DFT results

Formula & Space group & Method & Bulk modulus [GPa] \\
\hline
Sc2FeZn4Ge2 & I4/mmm & MACE-MPA-0 (machine-learned potential) & 92 \\